Simulation summary

1. Cs4TeSeS4 (Cm): PBEsol (remark: without LO-TO splitting) top optical phonon 355 cm⁻¹
2. In4PAs3 (P-4m2): r2SCAN (remark: without LO-TO splitting) top optical phonon 306 cm⁻¹
3. NaAg3ZrSe4 (P-43m): HSE06 (remark: without LO-TO splitting) top optical phonon 272 cm⁻¹
4. trigonal W2MoSi2C5 (P3m1): PBEsol (remark: without LO-TO splitting) top optical phonon 774 cm⁻¹
5. tetragonal Mg2AgGaSe4 (I-42m): SevenNet-0+D3(BJ) (machine-learned potential) (remark: without LO-TO splitting) top optical phonon 267 cm⁻¹
6. cubic W3Ru (Pm-3n): r2SCAN (remark: without LO-TO splitting) top optical phonon 251 cm⁻¹
7. orthorhombic Ba4Pt2ZnCuSb4 (Imm2), -3% uniaxial strain along [001], other dimensions held: r2SCAN (remark: without LO-TO splitting) top optical phonon 201 cm⁻¹
8. MoPt2-type VNi2, +1% uniaxial strain along [001]: PBEsol (remark: without LO-TO splitting) top optical phonon 277 cm⁻¹
9. Ni2AgGa2 (P-3m1), on the lattice of Pt2AgGa2: HSE06 (remark: without LO-TO splitting) top optical phonon 161 cm⁻¹
10. rhombohedral ordered In0.4Ga0.6P0.6As0.4 (R3m): MACE-MPA-0 (machine-learned potential) (remark: without LO-TO splitting) top optical phonon 349 cm⁻¹
11. tetragonal cadmium selenide (P4_2/mnm), +3.6% shear strain between [110] and [001]: PBEsol (remark: without LO-TO splitting) top optical phonon 195 cm⁻¹
12. tetragonal La5Ag (P4/mmm), +3% biaxial strain in the (110) plane: PET-OMat-S (machine-learned potential) (remark: without LO-TO splitting) top optical phonon 95 cm⁻¹